| Compound | Case | Method | Remark | Result |
|---|---|---|---|---|
| additional N atom in a-W36Si14N50 | without zero-point correction, top of the lowest-barrier long-range migration path in one cell, tungsten neighbors at 1.78, 1.95 and 2.42 Å | DFT-r2SCAN | not checked against measurements; an unconverged hop may be higher; exchange with the host's own atoms wasn't searched, and may be easier; for H in metallic glasses such barriers are mostly above the measured ones; a learned potential made the glass | per-atom permeation barrier relative to gaseous N2 2.30 eV; Ea,diff 4.28 eV |
| an extra S atom in amorphous Ti35Si22N43 | in one cell, at the highest saddle of the easiest endless path, with nearby atoms Ti 2.26, Ti 2.28, Ti 2.33, Ti 2.33, N 2.38, Ti 2.38 Å away, without zero-point energy | RPBE on rescaled r²SCAN geometries | not checked against measurements; for H in metallic glasses such barriers are mostly above the measured ones; a learned potential made the glass | activation energy Qp for permeation from gaseous triplet S2 on a per-atom basis 2.38 eV |